Computed values

K1 S2 Tm1 (R-3m) by DFT-HSE06 (remark: 4f levels left out) → theoretical band gap 3.28 eV
sodium orthogermanate (P-1) by DFT-HSE06 → theoretical band gap 4.66 eV
S6 Si2 Sn1 (C2/c) by DFT-HSE06 → theoretical band gap 2.71 eV
As2 O6 Sr1 (P6_3/mcm) by DFT-HSE06 → theoretical band gap 5.57 eV
Lu3B5O12 (Pmna) by G0W0 with spin-orbit coupling → theoretical band gap 8.18 eV
MgCdZn2Te4 (I-4) by DFT-HSE06 → theoretical band gap 2.22 eV
B2 C1 S1 (I-42d) by DD-r2SCANH → theoretical band gap 2.41 eV
Co1 Cr3 Mg2 S8 (R-3m) by DFT-r2SCAN → theoretical band gap 1.13 eV
Au1 Be3 Os2 (P4/mmm) by DFT-r2SCAN → theoretical band gap 0.00 eV
As2 S2 Se1 (P2_1/c) by DD-r2SCANH with spin-orbit coupling → theoretical band gap 1.91 eV; vs measured: As2 S2 Se1 (amorphous): optical gap = 2.1 eV
Ce3 Pt3 Sb4 (I-43d) by DFT-HSE06 → theoretical band gap 0.80 eV; vs measured: band gap = 0.08 eV
Ag1 Cu1 Si1 Te4 Zn1 (I-4) by DD-RSH-CAM with spin-orbit coupling → theoretical band gap 0.91 eV
Ge1 In1 O2 (R3m) by DFT-r2SCAN → theoretical band gap 0.00 eV
Re1 Sc2 Si2 (C2/m) by DFT-r2SCAN → theoretical band gap 0.00 eV
Cr1 La1 O1 Se2 (Pnma) by DFT-HSE06 → theoretical band gap 1.28 eV
In1 S6 Y3 (Cmc2_1) by DFT-r2SCAN → theoretical band gap 2.43 eV